Calculated properties

PBEsol on HSE06 bands+SOC gives antifluorite dilithium selenide (Fm3̄m, No. 225) (at 1.5 GPa) an electron mobility (directional average, 300 K) of 145.9 cm² V⁻¹ s⁻¹ and an orientation-averaged mobility of holes at 300 K of 36.07 cm² V⁻¹ s⁻¹.
PBEsol on HSE06 bands+SOC gives 2H-zinc(II) sulfide (+2.4% uniaxial strain along [0001]) an electron mobility (directional average, 300 K) of 442.5 cm² V⁻¹ s⁻¹, a μe along the stress axis at 300 K of 485.0 cm² V⁻¹ s⁻¹, an electron mobility μe at 300 K averaged over directions normal to the stress axis of 421.3 cm² V⁻¹ s⁻¹, an orientation-averaged mobility of holes at 300 K of 40.72 cm² V⁻¹ s⁻¹, a hole mobility along the stress direction at 300 K of 28.22 cm² V⁻¹ s⁻¹ and a 300 K mobility of holes averaged over directions perpendicular to the stress of 46.97 cm² V⁻¹ s⁻¹. In the lab, unstrained ZnS (cubic, F-43m) shows an electron mobility of 165 cm²/(V s) (300 K). In the lab, unstrained ZnS (phase not stated) shows a hole mobility of 10 cm²/(V s) (300 K, high-purity).
PBEsol on HSE06 bands+SOC predicts that zinc-blende ZnSe (+2.25% biaxial strain in the (001) plane) has an electron mobility (directional average, 300 K) of 757.9 cm² V⁻¹ s⁻¹, an average electron mobility μe parallel to the strain plane at 300 K of 757.2 cm² V⁻¹ s⁻¹, a mobility of electrons along the normal to the strained plane at T = 300 K of 759.2 cm² V⁻¹ s⁻¹, an orientation-averaged mobility of holes at 300 K of 103.4 cm² V⁻¹ s⁻¹, a μp (∥ strained plane, avg., 300 K) of 84.32 cm² V⁻¹ s⁻¹ and a hole mobility perpendicular to the strained plane at 300 K of 141.4 cm² V⁻¹ s⁻¹. Experimentally, unstrained ZnSe (F-43m) has an electron mobility of 540 cm²/(V s) (300 K, drift mobility, purest material). Experimentally, unstrained ZnSe (zincblende, F-43m) has a hole mobility of 28 cm²/(V s) (300 K, intrinsic).
PBEsol on HSE06 bands+SOC predicts that zinc-blende BP (F-43m) (+1.5% biaxial strain in the (001) plane) has an electron mobility (directional average, 300 K) of 2087 cm² V⁻¹ s⁻¹, an average electron mobility μe parallel to the strain plane at 300 K of 2922 cm² V⁻¹ s⁻¹, a mobility of electrons along the normal to the strained plane at T = 300 K of 415.8 cm² V⁻¹ s⁻¹, an orientation-averaged mobility of holes at 300 K of 4529 cm² V⁻¹ s⁻¹, a μp (∥ strained plane, avg., 300 K) of 5077 cm² V⁻¹ s⁻¹ and a hole mobility perpendicular to the strained plane at 300 K of 3431 cm² V⁻¹ s⁻¹. Experimentally, unstrained BP (sphalerite, low-temperature, F-43m) has a hole mobility of 70 cm²/(V s) (298 K). Experimentally, unstrained BP (zincblende, F-43m) has an electron mobility of 120 cm²/(V s).